DFT results

| Formula | Case | Theory | Remark | Result |
|---|---|---|---|---|
| the gas-phase dissociative electron attachment e⁻ + SeOCl2 → SeCl2⁻ + O | - | CCSD(T)//ωB97X-D3(BJ) | not checked against measurements | E<sub>th</sub> (thermochemical, 0 K) 1.32 eV |
| In-Ga-Zn oxide (amorphous, 4:2:3 metal atomic ratio) | O atom (bonded to 3 In; 3.33 Å from the defect) at interstitial H (charge +1; as a hydroxyl; nearest metals Zn at 2.4 Å, Zn at 2.5 Å, Zn at 2.6 Å, In at 2.8 Å and In at 3.6 Å) | HSE06 on r²SCAN geometries | such values missed their lab check; a learned potential made the glass; includes a lasting rearrangement of the glass | ¹⁷O quadrupolar coupling constant C_Q 4.43 MHz |